Relaxed structures from a DFT study of Ir on Si's site at the 90° Shockley partial in Si (Fd-3m)

They can include metastable forms and reference structures, such as a clean host or a free molecule. Learned potentials proposed many of the starting structures, and made any amorphous part.

The defect in the dipole's cell (IrSi575, net moment 1 μB), relaxed in r2SCAN:
576
Lattice="18.8433 -18.9121 -0.0004 21.0148 18.9121 -0.0003 0 0 15.3992" pbc="T T T"
Si 16.461 -12.982 0.041
Si 23.084 -12.989 0.047
Si 18.676 -12.197 0.038
Si 25.257 -12.154 0.042
Si 11.934 -9.842 0.027
Si 18.643 -9.837 -0.001
Si 7.473 -6.656 0.049
Si 9.705 -5.786 0.046
Si 30.742 3.392 0.039
Si 30.726 5.804 0.031
Si 32.956 6.673 0.04
Si 26.264 9.034 0.011
Si 21.787 9.849 0.001
Si 28.495 9.856 0.03
Si 15.162 12.179 0.036
Si 21.751 12.21 0.037
Si 17.339 13.002 0.035
Si 23.967 12.996 0.048
Si 21.005 -16.151 0.097
Si 16.562 -15.342 0.077
Si 9.694 -3.37 0.068
Si 31.825 -2.905 0.082
Si 5.063 -2.748 0.106
Si 35.368 2.767 0.082
Si 8.647 2.897 0.13
Si 4.339 3.569 0.101
Si 17.238 15.353 0.085
Si 23.867 15.357 0.088
Si 19.415 16.162 0.089
Si 37.957 -0.39 0.158
Si 2.472 0.402 0.184
Si 35.711 0.412 0.195
Si 4.732 -0.393 0.257
Si 31.482 -0.612 0.363
Si 9.087 0.618 0.533
Si 29.297 -0.494 1.293
Si 11.359 0.629 1.426
Si 15.755 -0.394 1.697
Si 13.152 -3.471 1.826
Si 19.919 -3.536 1.843
Si 26.452 -3.546 1.832
Si 15.454 -2.738 1.825
Si 22.161 -2.732 1.845
Si 22.505 -0.392 1.806
Si 18.021 0.396 1.764
Si 24.814 0.378 1.801
Si 18.296 2.746 1.822
Si 25.016 2.727 1.847
Si 11.777 2.91 1.788
Si 20.534 3.547 1.839
Si 13.992 3.598 1.807
Si 14.053 5.938 1.848
Si 15.3 -9.831 1.927
Si 21.952 -9.837 1.923
Si 28.519 -9.794 1.874
Si 17.531 -9.048 1.919
Si 24.148 -9.025 1.916
Si 30.725 -6.764 1.879
Si 17.567 -6.685 1.881
Si 24.175 -6.677 1.88
Si 13.087 -5.851 1.88
Si 19.801 -5.895 1.877
Si 26.381 -5.894 1.861
Si 28.639 -2.761 1.897
Si 27.327 3.387 1.876
Si 27.369 5.802 1.906
Si 20.638 5.907 1.873
Si 16.259 6.708 1.869
Si 22.873 6.692 1.885
Si 9.686 6.801 1.866
Si 16.278 9.053 1.908
Si 22.902 9.057 1.92
Si 11.898 9.826 1.875
Si 25.135 9.837 1.932
Si 18.476 9.856 1.917
Si 17.692 -16.139 2.014
Si 19.89 -15.347 2.014
Si 13.101 -13.005 1.969
Si 19.788 -12.99 1.97
Si 15.325 -12.2 1.96
Si 21.986 -12.194 1.965
Si 10.816 -9.024 1.954
Si 10.828 -6.619 1.958
Si 32.906 -5.961 1.966
Si 6.317 -5.887 1.98
Si 32.835 -3.627 2.038
Si 6.242 -3.514 2.018
Si 34.977 -2.759 2.016
Si 8.464 -2.648 2.029
Si 31.973 2.683 1.991
Si 5.437 2.769 2.036
Si 34.19 3.537 1.992
Si 7.567 3.661 2.042
Si 7.508 5.993 1.972
Si 29.604 6.627 1.951
Si 29.612 9.032 1.953
Si 18.436 12.21 1.957
Si 25.107 12.211 1.966
Si 20.634 13.004 1.967
Si 20.527 15.36 2.01
Si 22.726 16.152 2.02
Si 1.4 -0.4 2.104
Si 34.664 -0.406 2.14
Si 39.003 0.41 2.094
Si 5.801 0.421 2.206
Si 32.417 0.351 2.247
Si 8.083 -0.311 2.392
Si 12.379 -0.303 3.421
Ir 28.503 0.059 3.427
Si 14.675 0.408 3.595
Si 12.027 -2.644 3.742
Si 19.102 -0.398 3.693
Si 26.076 -0.374 3.682
Si 21.364 0.404 3.7
Si 28.493 2.4 3.748
Si 15.002 2.752 3.723
Si 17.226 3.541 3.748
Si 10.774 3.759 3.738
Si 18.641 -9.839 3.849
Si 25.224 -9.824 3.844
Si 14.171 -9.044 3.847
Si 20.857 -9.044 3.843
Si 27.419 -9.046 3.801
Si 14.201 -6.663 3.809
Si 20.894 -6.684 3.806
Si 27.416 -6.725 3.788
Si 29.627 -6.034 3.796
Si 16.456 -5.898 3.799
Si 23.11 -5.876 3.802
Si 29.626 -3.724 3.789
Si 16.558 -3.535 3.756
Si 23.236 -3.517 3.772
Si 18.822 -2.748 3.758
Si 25.46 -2.695 3.757
Si 21.627 2.755 3.757
Si 23.894 3.534 3.765
Si 17.327 5.899 3.788
Si 23.983 5.897 3.803
Si 10.78 6.064 3.778
Si 12.997 6.745 3.776
Si 19.543 6.699 3.8
Si 26.241 6.652 3.811
Si 26.263 9.04 3.85
Si 12.998 9.067 3.797
Si 19.571 9.058 3.837
Si 15.193 9.845 3.837
Si 21.787 9.848 3.847
Si 21.004 -16.152 3.947
Si 16.548 -15.348 3.93
Si 16.455 -12.987 3.892
Si 23.082 -12.992 3.896
Si 18.671 -12.2 3.888
Si 25.255 -12.159 3.891
Si 11.933 -9.845 3.877
Si 7.475 -6.657 3.898
Si 9.706 -5.787 3.895
Si 9.696 -3.37 3.917
Si 31.702 -2.759 3.917
Si 35.349 2.762 3.937
Si 30.724 3.387 3.884
Si 30.727 5.799 3.878
Si 32.953 6.669 3.888
Si 28.497 9.854 3.878
Si 15.156 12.18 3.88
Si 21.751 12.209 3.885
Si 17.333 13.006 3.886
Si 23.968 12.995 3.895
Si 17.23 15.359 3.933
Si 23.867 15.356 3.936
Si 19.408 16.164 3.941
Si 5.063 -2.749 3.955
Si 31.01 -0.463 3.998
Si 37.925 -0.392 4.028
Si 2.473 0.402 4.035
Si 8.648 2.897 3.98
Si 4.338 3.567 3.95
Si 4.733 -0.393 4.106
Si 35.661 0.403 4.075
Si 9.092 0.619 4.383
Si 11.364 0.63 5.275
Si 28.58 -0.67 5.545
Si 15.753 -0.392 5.545
Si 24.729 0.377 5.52
Si 22.451 -0.389 5.611
Si 18.019 0.396 5.609
Si 11.779 2.912 5.636
Si 27.316 3.409 5.619
Si 28.517 -9.797 5.722
Si 30.728 -6.786 5.72
Si 17.561 -6.691 5.729
Si 24.152 -6.706 5.733
Si 13.086 -5.852 5.729
Si 19.794 -5.899 5.724
Si 26.357 -5.949 5.719
Si 26.402 -3.616 5.689
Si 13.152 -3.471 5.676
Si 19.907 -3.54 5.687
Si 15.454 -2.738 5.673
Si 22.144 -2.734 5.681
Si 18.294 2.746 5.669
Si 25.002 2.725 5.678
Si 20.532 3.547 5.682
Si 13.994 3.599 5.655
Si 27.359 5.812 5.716
Si 14.054 5.938 5.696
Si 20.637 5.907 5.719
Si 16.26 6.707 5.717
Si 22.871 6.695 5.728
Si 9.685 6.799 5.715
Si 11.901 9.81 5.722
Si 13.083 -13.02 5.82
Si 19.783 -12.996 5.819
Si 15.312 -12.212 5.81
Si 21.981 -12.203 5.815
Si 15.292 -9.84 5.777
Si 21.942 -9.849 5.773
Si 17.525 -9.055 5.768
Si 10.815 -9.026 5.803
Si 24.138 -9.047 5.767
Si 10.828 -6.62 5.808
Si 6.318 -5.888 5.828
Si 32.887 -5.934 5.788
Si 32.801 -3.586 5.824
Si 28.636 -2.983 5.755
Si 31.927 2.669 5.838
Si 34.161 3.517 5.849
Si 7.507 5.991 5.822
Si 29.601 6.622 5.794
Si 29.611 9.029 5.802
Si 16.278 9.053 5.754
Si 22.901 9.059 5.766
Si 25.134 9.839 5.775
Si 18.475 9.856 5.765
Si 18.434 12.211 5.803
Si 25.107 12.212 5.812
Si 20.634 13.002 5.814
Si 17.688 -16.143 5.861
Si 19.887 -15.352 5.863
Si 6.244 -3.515 5.866
Si 34.952 -2.75 5.852
Si 8.465 -2.648 5.878
Si 34.457 -0.423 5.949
Si 39.003 0.409 5.94
Si 5.438 2.768 5.886
Si 7.567 3.659 5.892
Si 20.526 15.358 5.855
Si 22.725 16.15 5.867
Si 1.4 -0.402 5.952
Si 32.081 0.29 6.01
Si 5.804 0.42 6.055
Si 8.086 -0.311 6.241
Si 12.38 -0.302 7.271
Si 14.676 0.409 7.446
Si 19.098 -0.397 7.54
Si 25.628 -0.407 7.519
Si 21.358 0.407 7.54
Si 27.87 0.358 7.498
Si 27.419 -6.745 7.646
Si 16.454 -5.9 7.648
Si 16.556 -3.536 7.605
Si 23.184 -3.542 7.618
Si 25.402 -2.759 7.609
Si 18.819 -2.748 7.606
Si 12.027 -2.644 7.592
Si 28.369 2.684 7.613
Si 15.002 2.754 7.574
Si 21.621 2.758 7.603
Si 17.226 3.54 7.597
Si 23.884 3.54 7.6
Si 10.776 3.759 7.588
Si 17.327 5.897 7.636
Si 23.979 5.902 7.647
Si 10.781 6.064 7.628
Si 13 6.742 7.627
Si 19.542 6.698 7.647
Si 26.238 6.654 7.645
Si 13 9.062 7.648
Si 16.449 -12.993 7.74
Si 23.08 -12.996 7.746
Si 18.665 -12.207 7.737
Si 25.254 -12.165 7.742
Si 11.929 -9.848 7.727
Si 18.634 -9.846 7.699
Si 25.222 -9.832 7.696
Si 20.848 -9.054 7.693
Si 27.419 -9.062 7.655
Si 14.168 -9.047 7.697
Si 7.475 -6.657 7.747
Si 14.199 -6.665 7.659
Si 20.876 -6.696 7.656
Si 29.643 -6.093 7.655
Si 23.089 -5.897 7.653
Si 9.706 -5.787 7.744
Si 29.662 -3.799 7.68
Si 30.716 3.379 7.748
Si 30.712 5.796 7.736
Si 32.945 6.664 7.741
Si 26.261 9.041 7.691
Si 19.571 9.058 7.684
Si 21.787 9.848 7.695
Si 15.191 9.854 7.675
Si 28.495 9.856 7.726
Si 15.149 12.195 7.707
Si 21.751 12.209 7.732
Si 17.329 13.009 7.729
Si 23.968 12.994 7.742
Si 21.004 -16.154 7.795
Si 16.543 -15.354 7.776
Si 9.696 -3.37 7.767
Si 31.767 -2.875 7.808
Si 5.064 -2.75 7.803
Si 37.878 -0.397 7.837
Si 35.341 2.756 7.778
Si 8.65 2.897 7.83
Si 4.337 3.564 7.8
Si 17.22 15.363 7.77
Si 23.868 15.355 7.783
Si 19.4 16.163 7.779
Si 2.478 0.4 7.88
Si 35.583 0.388 7.859
Si 4.736 -0.394 7.954
Si 31.259 -0.599 8.132
Si 9.094 0.618 8.234
Si 11.366 0.63 9.127
Si 29.053 -0.649 9.182
Si 15.755 -0.392 9.396
Si 26.417 -3.603 9.535
Si 13.152 -3.47 9.525
Si 19.895 -3.542 9.541
Si 28.629 -2.921 9.544
Si 15.454 -2.737 9.524
Si 22.128 -2.738 9.541
Si 22.379 -0.386 9.492
Si 18.02 0.397 9.461
Si 24.617 0.417 9.467
Si 18.293 2.747 9.52
Si 24.964 2.759 9.538
Si 11.78 2.912 9.488
Si 20.53 3.549 9.532
Si 27.262 3.507 9.544
Si 13.995 3.601 9.509
Si 15.293 -9.837 9.627
Si 21.943 -9.849 9.623
Si 28.52 -9.804 9.577
Si 17.525 -9.054 9.619
Si 24.139 -9.045 9.616
Si 30.743 -6.805 9.587
Si 17.557 -6.691 9.58
Si 24.157 -6.702 9.581
Si 13.087 -5.85 9.579
Si 19.789 -5.901 9.577
Si 26.362 -5.938 9.564
Si 14.054 5.941 9.551
Si 20.636 5.908 9.569
Si 27.334 5.879 9.589
Si 16.26 6.709 9.563
Si 22.87 6.696 9.577
Si 9.686 6.793 9.567
Si 16.277 9.055 9.595
Si 22.9 9.06 9.615
Si 11.906 9.795 9.581
Si 25.133 9.839 9.622
Si 18.476 9.855 9.613
Si 18.434 12.21 9.648
Si 17.687 -16.144 9.705
Si 19.886 -15.353 9.71
Si 13.09 -13.013 9.669
Si 19.782 -12.997 9.667
Si 15.317 -12.208 9.66
Si 21.98 -12.203 9.664
Si 10.815 -9.021 9.654
Si 10.828 -6.617 9.658
Si 32.914 -5.978 9.654
Si 6.317 -5.887 9.677
Si 32.857 -3.646 9.713
Si 6.243 -3.515 9.716
Si 34.984 -2.756 9.716
Si 8.465 -2.648 9.728
Si 31.954 2.668 9.699
Si 5.437 2.766 9.735
Si 34.177 3.527 9.696
Si 7.567 3.657 9.742
Si 7.507 5.988 9.673
Si 29.596 6.635 9.652
Si 29.61 9.039 9.654
Si 25.106 12.212 9.66
Si 20.634 13.002 9.66
Si 20.525 15.359 9.697
Si 22.724 16.148 9.712
Si 1.387 -0.405 9.782
Si 38.982 0.404 9.756
Si 34.595 -0.41 9.851
Si 5.804 0.419 9.904
Si 32.311 0.322 9.989
Si 8.085 -0.311 10.091
Si 12.384 -0.301 11.123
Si 28.046 0.324 11.139
Si 25.756 -0.397 11.326
Si 14.682 0.408 11.3
Si 25.422 -2.74 11.448
Si 12.029 -2.643 11.443
Si 19.08 -0.397 11.406
Si 21.329 0.413 11.424
Si 28.403 2.666 11.441
Si 15.005 2.753 11.425
Si 10.775 3.758 11.439
Si 18.639 -9.84 11.548
Si 25.224 -9.828 11.546
Si 27.421 -9.054 11.503
Si 14.17 -9.044 11.547
Si 20.853 -9.048 11.543
Si 14.199 -6.663 11.509
Si 20.884 -6.69 11.505
Si 27.423 -6.735 11.491
Si 29.641 -6.059 11.494
Si 16.453 -5.899 11.5
Si 23.098 -5.887 11.5
Si 29.653 -3.757 11.482
Si 16.553 -3.536 11.458
Si 23.201 -3.531 11.466
Si 18.814 -2.748 11.463
Si 21.609 2.763 11.462
Si 17.228 3.543 11.45
Si 23.869 3.553 11.47
Si 17.327 5.902 11.487
Si 23.971 5.915 11.505
Si 10.781 6.063 11.481
Si 12.998 6.745 11.486
Si 19.545 6.697 11.5
Si 26.222 6.688 11.517
Si 12.999 9.067 11.514
Si 19.571 9.057 11.535
Si 15.2 9.832 11.531
Si 21.788 9.846 11.547
Si 21.003 -16.154 11.642
Si 16.557 -15.345 11.626
Si 16.458 -12.985 11.59
Si 23.081 -12.994 11.595
Si 18.672 -12.2 11.587
Si 25.254 -12.162 11.591
Si 11.931 -9.843 11.577
Si 7.475 -6.652 11.598
Si 9.706 -5.784 11.595
Si 9.697 -3.368 11.617
Si 35.361 2.765 11.63
Si 30.733 3.391 11.593
Si 4.337 3.565 11.648
Si 30.721 5.806 11.585
Si 32.952 6.67 11.59
Si 26.254 9.064 11.552
Si 28.495 9.862 11.579
Si 15.171 12.163 11.569
Si 21.75 12.208 11.582
Si 17.342 13 11.583
Si 23.968 12.99 11.594
Si 17.247 15.353 11.628
Si 23.865 15.353 11.633
Si 19.421 16.161 11.634
Si 31.782 -2.89 11.652
Si 5.061 -2.75 11.652
Si 37.949 -0.392 11.702
Si 2.466 0.399 11.719
Si 35.699 0.409 11.737
Si 8.649 2.896 11.68
Si 4.727 -0.395 11.798
Si 31.336 -0.607 11.996
Si 9.091 0.618 12.084
Si 29.09 -0.612 12.961
Si 11.363 0.628 12.976
Si 15.756 -0.393 13.256
Si 22.437 -0.385 13.331
Si 18.022 0.397 13.33
Si 24.705 0.406 13.286
Si 11.779 2.91 13.338
Si 28.519 -9.795 13.427
Si 30.727 -6.756 13.445
Si 17.563 -6.687 13.43
Si 24.167 -6.69 13.429
Si 19.796 -5.896 13.426
Si 26.372 -5.919 13.41
Si 13.087 -5.85 13.43
Si 26.442 -3.58 13.376
Si 13.153 -3.469 13.377
Si 19.907 -3.537 13.39
Si 28.655 -2.879 13.374
Si 15.455 -2.737 13.378
Si 22.143 -2.732 13.388
Si 18.293 2.748 13.376
Si 24.985 2.753 13.382
Si 20.531 3.548 13.396
Si 27.281 3.493 13.374
Si 13.994 3.597 13.359
Si 14.055 5.936 13.402
Si 20.636 5.908 13.426
Si 27.343 5.869 13.43
Si 16.261 6.707 13.419
Si 22.871 6.694 13.441
Si 9.686 6.8 13.417
Si 11.896 9.831 13.437
Si 13.099 -13.005 13.519
Si 19.788 -12.991 13.518
Si 15.325 -12.201 13.51
Si 21.985 -12.197 13.514
Si 15.298 -9.832 13.476
Si 21.949 -9.842 13.472
Si 10.816 -9.02 13.504
Si 17.53 -9.05 13.469
Si 24.145 -9.035 13.465
Si 10.829 -6.616 13.508
Si 32.922 -5.993 13.499
Si 6.316 -5.886 13.529
Si 32.877 -3.671 13.548
Si 31.972 2.679 13.544
Si 34.192 3.537 13.545
Si 7.507 5.992 13.523
Si 29.601 6.637 13.5
Si 29.612 9.04 13.503
Si 16.28 9.052 13.458
Si 22.9 9.059 13.472
Si 25.133 9.837 13.489
Si 18.479 9.853 13.466
Si 18.439 12.207 13.504
Si 25.105 12.212 13.519
Si 20.638 13.001 13.514
Si 17.697 -16.139 13.558
Si 19.893 -15.348 13.56
Si 6.24 -3.513 13.566
Si 34.998 -2.759 13.559
Si 8.463 -2.648 13.578
Si 1.41 -0.401 13.644
Si 39.02 0.412 13.626
Si 5.435 2.768 13.585
Si 7.565 3.66 13.592
Si 20.531 15.357 13.556
Si 22.729 16.149 13.567
Si 34.661 -0.406 13.683
Si 32.404 0.343 13.806
Si 5.795 0.419 13.752
Si 8.079 -0.311 13.939
Si 28.08 0.344 14.927
Si 12.377 -0.303 14.973
Si 14.672 0.407 15.15
Si 25.799 -0.39 15.192
Si 27.427 -6.714 15.341
Si 23.105 -5.88 15.349
Si 16.562 -3.534 15.308
Si 23.216 -3.523 15.315
Si 18.827 -2.746 15.314
Si 25.439 -2.729 15.291
Si 12.026 -2.645 15.293
Si 19.122 -0.398 15.259
Si 21.396 0.402 15.282
Si 28.413 2.671 15.285
Si 15.002 2.751 15.276
Si 21.631 2.755 15.315
Si 17.224 3.542 15.302
Si 23.896 3.53 15.327
Si 10.774 3.759 15.288
Si 17.326 5.899 15.34
Si 10.78 6.064 15.329
Si 12.998 6.746 15.329
Si 25.229 -9.818 15.396
Si 14.173 -9.042 15.397
Si 20.857 -9.043 15.392
Si 27.425 -9.038 15.353
Si 14.202 -6.661 15.359
Si 20.891 -6.685 15.355
Si 29.628 -5.986 15.362
Si 16.458 -5.896 15.35
Si 29.651 -3.657 15.358
Si 23.985 5.895 15.36
Si 26.245 6.641 15.382
Si 19.542 6.699 15.353
Si 12.998 9.069 15.354
Si 19.571 9.058 15.388
Si 15.196 9.844 15.388
